Computed values

PBE0@PBE predicts that a sheet of Mo3S4Te2 (+0.8% uniaxial strain along a shortest lattice vector) has a calculated band gap of 2.73 eV.
DFT (PBEsol) gives Cu<sub>3</sub>Ir<sub>2</sub>Ni [P-3m1] a calculated band gap of 0.00 eV.
HSEsol predicts that a sheet of WMoS4 has a calculated band gap of 2.23 eV.
revPBE gives TaWCN [P4/mmm] a calculated band gap of 0.00 eV.
PBE0 predicts that O<sub>2</sub>Si [P2<sub>1</sub>3] has a calculated band gap of 8.22 eV. In experiments on O2Si (amorphous, fused silica), the band gap is 9.0 eV (298 K).
DFT (PBEsol) gives Mg5CdO6 [Cmmm] a calculated band gap of 1.57 eV.
r²SCAN+rVV10 predicts that Cu3In [P-3m1] (at 6 GPa) has a calculated band gap of 0.00 eV.
DFT (PBE) predicts that CSi [P-6m2] has a calculated band gap of 0.61 eV. Measurements on CSi (α (hexagonal), P63mc) find a band gap of 3.1 eV.
DFT (PBEsol) gives Na<sub>2</sub>O<sub>6</sub>OsV [R-3m] (with the lattice vectors of Na<sub>2</sub>NbOsO<sub>6</sub>) a calculated band gap of 0.00 eV.
DFT-LDA predicts that Al<sub>2</sub>Rh [P4/mmm] has a calculated band gap of 0.00 eV.
HSE06@PBE predicts that 2H-Se<sub>2</sub>W [P6<sub>3</sub>/mmc] has a calculated band gap of 1.26 eV. In the lab, Se2W (P63/mmc) shows a band gap of 1.2 eV (n-type).
PBE0 gives KScTi2O6 [Pmm2] a calculated band gap of 5.42 eV.
HSE06@PBE predicts that Ge<sub>3</sub>O<sub>8</sub>Zr [C222] (-0.5% (001) biaxial strain) has a calculated band gap of 3.94 eV.
DFT-LDA predicts that Ta2NbN3 [Pmc21] has a calculated band gap of 0.00 eV.
PBE0 gives Al<sub>3</sub>InO<sub>6</sub> [R3] a calculated band gap of 5.97 eV.
DFT (PBEsol) gives AsAu<sub>2</sub>BiO<sub>8</sub> [C2] a calculated band gap of 1.04 eV.
HSE06 hybrid DFT gives Ga4As3Sb [R3m] a calculated band gap of 0.42 eV. Experiment gives GaAs0.75Sb0.25 (alloy, F-43m) a band gap of 1.08 eV (film, 300 K, photoemission).
r2SCAN meta-GGA predicts that Si<sub>5</sub>Sn<sub>3</sub> [R3m] has a calculated band gap of 0.16 eV.
DFT-LDA predicts that CdO<sub>6</sub>Sn<sub>2</sub>Zn [R3] (R3 configuration, 54% heteroatomic pairs) has a calculated band gap of 0.54 eV.
HSE06 hybrid DFT predicts that SnSi3O8 [C2] has a calculated band gap of 5.27 eV.
r2SCAN meta-GGA predicts that Li7Mn4RhO12 [C2] has a calculated band gap of 0.67 eV.
r2SCAN meta-GGA gives HfO<sub>8</sub>Si<sub>3</sub> [C2/m] a calculated band gap of 4.12 eV.
DFT (PBEsol) predicts that C<sub>2</sub>SiTi [R3m] (with the lattice vectors of TaSiC<sub>2</sub>) has a calculated band gap of 1.16 eV.
PBE+D3 predicts that Al<sub>3</sub>AsSb<sub>2</sub> [P3m1] (-3% (10-10) biaxial strain) has a calculated band gap of 0.26 eV.
r²SCAN0 predicts that La<sub>2</sub>O<sub>5</sub>Ti [Pnma] (-1% (010) biaxial strain) has a calculated band gap of 6.28 eV.
GW (G₀W₀@PBE) gives HgZnPI [Pmm2] (+2% biaxial strain in the (001) plane) a calculated band gap of 2.04 eV.
r²SCAN+D3(BJ) predicts that AsIn<sub>3</sub>P<sub>2</sub> [P3m1] has a calculated band gap of 0.70 eV.
DFT-LDA gives H2Sb2HfO6 [P-3m1] (at 1.5 GPa) a calculated band gap of 2.88 eV.
DFT (PBEsol) gives AuIn<sub>4</sub> [Ccce] (+2% (010) biaxial strain) a calculated band gap of 0.00 eV.
vdW-DF-cx gives BClHfN<sub>2</sub> [I-4m2] a calculated band gap of 2.82 eV.
DFT (PBE) predicts that O<sub>6</sub>Si<sub>2</sub>Zr [C222] has a calculated band gap of 5.08 eV.
HSE06 hybrid DFT gives cubic Br<sub>3</sub>CsPb a calculated band gap of 2.34 eV.